First-principles data

Crystal & Case & Functional & Shortest bond from adsorbate Ti to surface As [Å] & Shortest bond from adsorbate N to surface Ga [Å] & Maximum adsorption-induced Ti–N bond length change [Å] & Maximum adsorption-induced C–N bond length change [Å] & Maximum adsorption-induced C–H bond length change [Å] \\
\hline
Ti(NMe2)4 adsorbed on bare GaAs(110) & adsorbed as the whole molecule, 0.74 per square nanometre & r²SCAN+rVV10 & 2.87 & 2.08 & 0.230 & 0.028 & -0.010 \\